compound, space group, system, functional, result
Sn₂CuSb₃, Cm, +0.5% biaxial strain in the (001) plane, PET-OMat-S (machine-learned potential), volume 32.8 Å³ per atom
In₂Ga₂B₂AsSb₅, Pmm2, at 1.5 GPa, hybrid DFT (HSE06), calculated band gap 0.44 eV